Calculated properties

Within r²SCAN+rVV10, CsHgBrCl₂ [I4/mcm] is found to have a magnetization M of 0.00 μ_B/atom.

Within DFT-r2SCAN, TcI2Cl2 [P2/c] is found to have a formation enthalpy of -0.61 eV/atom.

LiNbN₂ [Pnma] was studied in DFT-HSE06, where its calculated band gap Eg equals 1.92 eV.

Within r²SCAN+rVV10, PbBr₂ [Fm3̄m] is found to have a magnetization M of 0.00 μ_B/atom.

Within DFT-r2SCAN, CoMnS₂ [P4̄m2] is found to have a crystallographic density Dx of 3.77 g/cm3, a decomposition energy (negative if stable) of 23 meV per atom and a cohesive energy of 4.26 eV/atom.

Rb₂NaAs₇ [P1] was studied in DFT-r2SCAN, where its volume per atom equals 33.6 Å³/atom.

Li₂Mn₂OSe₂ [I4/mmm] was studied in DFT-r2SCAN, where its crystallographic density Dx equals 4.32 g/cm3, its decomposition energy (negative if stable) equals 36 meV per atom and its cohesive energy equals 3.89 eV/atom.

Within vdW-DF3-opt2, InSe [I4̄2d] is found to have a volume per atom of 29.8 Å³/atom.